Computed values

Sr2SbVO6 in #6 was studied in PBE, where its average distance between Sr and its 7 nearest neighbours equals 2.614 Å.